* Hf₂ZrNi₄Si₄ (#12), neutral nickel-site vacancy (VNi), 33-atom cell, from the pure elements: DFT-HSE06 (remark: doubtful: it includes the strain energy of another functional's geometry) defect formation energy 2.29 eV
* Ac₂CoSnO₆ (#12), neutral oxygen-site vacancy (VO) (5-fold site), 30-atom cell, from the pure elements: DFT-r2SCAN (remark: not the ground state) defect formation energy 4.72 eV
* CaNb₃O₈ (#8), neutral niobium-site vacancy (VNb) (site 2 of 3), 36-atom cell, from the pure elements: DFT-HSE06 (remark: doubtful: it includes the strain energy of another functional's geometry) defect formation energy 7.58 eV
* Pd6CuGa (P4/mmm), neutral C interstitial, 32-atom cell, from the pure elements: PET-OMat-S (machine-learned potential) defect formation energy 1.56 eV
* Ba₂PtSi (#160), neutral silicon-site vacancy (VSi), 28-atom cell, from the pure elements: DFT-HSE06 (remark: doubtful: it includes the strain energy of another functional's geometry) defect formation energy 1.35 eV
* K₄Ta₃BiO₁₂ (#229), neutral tantalum-site vacancy (VTa), 40-atom cell, from the pure elements: DFT-r2SCAN defect formation energy 19.43 eV
* Ti3WAl2 (P4/mmm), neutral Ti-on-W antisite, 24-atom cell, from the pure elements: r2SCAN+D3(BJ)-ATM defect formation energy 0.32 eV
* MgSc₃O (#221), neutral scandium-site vacancy (VSc), 40-atom cell, from the pure elements: OFR2 (remark: doubtful: it includes the strain energy of another functional's geometry) defect formation energy 1.68 eV
* K3H2F (I4/mmm), neutral H vacancy, 30-atom cell, from the pure elements: BLYP (remark: doubtful: it includes the strain energy of another functional's geometry) defect formation energy 1.28 eV
* Sr3CaAl8 (Cm), neutral Al vacancy (site 2 of 4), 36-atom cell, from the pure elements: DFT-HSE06 (remark: doubtful: it includes the strain energy of another functional's geometry) defect formation energy 1.21 eV
* HfPdZn₄ (#191), neutral nitrogen interstitial (Nᵢ), 36-atom cell, from the pure elements: DFT-r2SCAN defect formation energy -0.60 eV
* HfZr2NbTe8 (P-1), neutral Te vacancy (site 2 of 4), 24-atom cell, from the pure elements: HSE06+D3(BJ) (remark: doubtful: it includes the strain energy of another functional's geometry) defect formation energy 3.06 eV